First-principles data

According to DFT-PBE, the (100) surface of monoclinic Mo₂W₃ (C2/m, #12) (t_film = 19.5 Å) has an average nearest-neighbour interatomic distance of 2.674 Å, a slab thickness between the outermost nuclei of 17.78 Å and a smallest interatomic separation of 2.553 Å.
According to DFT-PBEsol, the (010) surface of orthorhombic FeCo (Cmme, #67) (t_film = 5.9 Å) has an average nearest-neighbour interatomic distance of 2.378 Å, a slab thickness between the outermost nuclei of 3.982 Å and a smallest interatomic separation of 2.356 Å.
At the DFT (r2SCAN) level, the (001) surface of tetragonal ZrHfO₄ (P-42₁m, #113) (t_film = 6.4 Å) shows an average nearest-neighbour interatomic distance of 1.953 Å, a slab thickness between the outermost nuclei of 4.947 Å and a smallest interatomic separation of 1.939 Å.
According to DFT-PBE, the (10-10) surface of rhombohedral AlGa (R-3m, #166) (t_film = 10.1 Å) has an average nearest-neighbour interatomic distance of 2.769 Å, a slab thickness between the outermost nuclei of 9.165 Å and a smallest interatomic separation of 2.715 Å.
According to DFT (LDA), the (100) surface of LaNiBN (P4/nmm) (7.4 Å film) has an average nearest-neighbour interatomic distance of 1.831 Å, a slab thickness between the outermost nuclei of 5.529 Å and a smallest interatomic separation of 1.382 Å.
According to DFT-PBEsol, the (11-20) surface of rhombohedral ZnMgO₂ (R3m, #160) (t_film = 4.8 Å) has an average nearest-neighbour interatomic distance of 1.893 Å, a slab thickness between the outermost nuclei of 3.281 Å and a smallest interatomic separation of 1.848 Å.
According to r2SCAN+D3(BJ), an isolated sheet of hexagonal BiTeI (P6₃mc, #186) (N = 2 layers) has an average nearest-neighbour interatomic distance of 3.118 Å, a separation of the outermost nuclei along the surface normal of 10.86 Å and an average interlayer spacing of 7.074 Å.
At the DFT-PBEsol level, a thin film exposing the (111) face of Rb₂SbCl₆ (approx. thickness 12 Å, Cs instead of the outermost Rb) shows an average nearest-neighbour interatomic distance of 2.744 Å, a separation of the outermost nuclei along the surface normal of 8.698 Å and a first-neighbor distance from a substitutional site to the film's host atoms of 3.527 Å.
At the DFT (LDA) level, the (110) surface of tetragonal Cr₂Nb₂CN (P4mm, #99) (t_film = 4.3 Å) (remark: doubtful) shows an average nearest-neighbour interatomic distance of 2.019 Å, a slab thickness between the outermost nuclei of 2.494 Å and a smallest interatomic separation of 1.955 Å.
According to DFT-PBEsol, the (10-10) surface of trigonal Al₄Li₅ (P-3m1, #164) (t_film = 11.5 Å) has an average nearest-neighbour interatomic distance of 2.686 Å, a slab thickness between the outermost nuclei of 10.39 Å and a smallest interatomic separation of 2.549 Å.
At the DFT-PBE level, the (001) surface of Zr3VO8 (Immm) (6.8 Å film) shows an average nearest-neighbour interatomic distance of 1.955 Å, a slab thickness between the outermost nuclei of 6.091 Å and a smallest interatomic separation of 1.748 Å.
According to DFT-PBE, the (100) surface of tetragonal Cu₂LiP₂ (I4/mmm, #139) (t_film = 3.9 Å) has an average nearest-neighbour interatomic distance of 2.277 Å, a slab thickness between the outermost nuclei of 2.199 Å and a smallest interatomic separation of 2.204 Å.